DFT results

PdNiCu4 (space group P4/mmm)
functional: DFT (LDA)
volume: 11.4 Å³ per atom